DFT results

the Wannier-Mott model (on r2SCAN's masses and permittivity) predicts that CsAlTe₂ (space group I-4m2) has a Wannier-Mott exciton radius of 16.5 angstrom and an E_b (Wannier-Mott) of 0.080 eV. r²SCAN gives NaZnF₃ (space group R3c) a static dielectric constant κ of 7.2.